Simulation summary

| Formula | Case | Method | Remark | Result |
|---|---|---|---|---|
| MoSe₂, 5 layers, stacking sequence AbA/BcB/CaC/AbA/CaC | registry given bottom first, anions in caps | optB86b-vdW | not checked against measurements | lattice const. (fixed to the 1L value) 3.291 Å; Δφ (electrostatic potential in vacuum, above minus below) -104.5 mV; out-of-plane 2D polarisation (positive upwards) -0.925 pC/m |
| antiparallel bilayer of GaSe-type GaTe sliding from AbbA BaaB to AbbA CbbC stacking | registry given bottom first, anions in caps | optB86b-vdW | not checked against measurements | lattice const. (fixed to the 1L value) 4.083 Å |
| PtSSe (S-Pt-Se from the bottom) on ZrS₂ bilayer as its top layer slides from the AbC AcB into the AbC BaC stacking | anion positions in capital letters, lowest plane first, strained to remove the lattice mismatch | LDA | not checked against measurements | lattice constant 3.601 Å; change in the electrostatic potential step (top vacuum minus bottom vacuum) -189.6 mV; magnitude of ΔP_2D/2 on switching (out-of-plane dipole per unit area) 0.839 pC/m; sliding barrier out of AbC AcB stacking 23.03 meV per unit cell; area-normalised sliding barrier from the AbC AcB stacking 2.050 meV Å⁻²; sliding barrier out of AbC BaC stacking 10.10 meV per unit cell |